r2SCAN meta-GGA predicts that Ta2WSi (space group P42/nbc) has a magnetic moment of 0.00 μ_B/atom. r2SCAN meta-GGA gives CaSn₆ (space group R-3m, rhombohedral) an atomic volume of 33.9 Å^3/atom. r2SCAN+U predicts that Li₂CuFeRh₄O₉ (space group P-6m2, hexagonal) has a stabilisation energy of the lowest-energy order found (collinear or non-collinear) with respect to the candidate's own magnetic order of 21.2 meV per magnetic atom, an energy lowering due to spin noncollinearity with the structure frozen of 25.9 meV per magnetic atom, an angle between the closest noncollinear magnetic moments of 120 °, a stabilisation energy of non-collinear magnetic order with respect to the lowest-energy collinear order of 21.2 meV per magnetic atom, an E(lowest coplanar or collinear) − E(noncoplanar) of 0.0 meV per magnetic atom and a magnetization allowing for noncollinear spins of 0.00 T. r2SCAN meta-GGA gives the (11-21) surface of Ni5Zn (space group P63/mcm) a surface energy of 2.11 J/m². r2SCAN+rVV10 gives SnNbO₃ (space group P2₁/c, monoclinic) an atomic volume of 15.0 Å^3/atom. r2SCAN meta-GGA gives ZnNbF6 (space group Pnma) an atomic volume of 11.6 Å^3/atom. r2SCAN+rVV10 gives PtHf₂S₅ (space group P6₃/mmc, hexagonal) a magnetic moment of 0.00 μ_B/atom. r2SCAN+U+rVV10 predicts that BiGa₃O₆ (space group Pna2₁, orthorhombic) (spin polarization neglected) has an E_form of -1.95 eV per atom. r2SCAN+rVV10 gives FeBSe₃ (space group P-1, triclinic) an atomic volume of 24.8 Å^3/atom. r2SCAN meta-GGA predicts that ZnScO (space group P2₁/c, monoclinic) has an E_form of -2.23 eV per atom. r2SCAN+rVV10 gives Ti₂Te₃ (space group C2/m, monoclinic) a largest site-resolved magnetic moment of 0.91 μ_B, a volume magnetization μ0M of 0.18 T, a magnitude of the spin polarization at the Fermi level of 81 % and a magnetic energy difference ΔE = E_other − EFM (lowest-energy other order) of 11 meV per magnetic atom. r2SCAN meta-GGA predicts that TiVWB₃ (space group Pmn2₁, orthorhombic) has an incompressibility of 288 GPa. r2SCAN meta-GGA gives CrRu₄Ga₂Al (space group I4mm, tetragonal) an incompressibility of 216 GPa. r2SCAN meta-GGA gives the (211) PbNiO₃ surface (space group Fd-3m, cubic) a surface energy of 0.02 J/m². r2SCAN+U predicts that NiSi₂O₅ (space group Pbam, orthorhombic) has a volumetric mass density of 3.67 g/cm^3 and a decomposition energy (negative if stable) of 70 meV atom⁻¹. r2SCAN meta-GGA gives Ta₃V₆MnSi₂ (space group P3m1, trigonal) a volumetric mass density of 9.25 g/cm^3, a decomposition energy (negative if stable) of 144 meV atom⁻¹, a cohesive energy of 5.65 eV per atom and a density of states at the Fermi energy of 0.93 per eV per atom.